DFT results

1. WS2 (space group Pa-3): DFT (LDA) (remark: doubtful: it includes the strain energy of another functional's geometry) energy relative to the trigonal prismatic (2H) structure 651.7 meV/atom
2. trigonal ReTe2 (space group P-3m1): DFT-PBEsol (remark: doubtful: it includes the strain energy of another functional's geometry) energy relative to the trigonal prismatic (2H) structure 80.41 meV/atom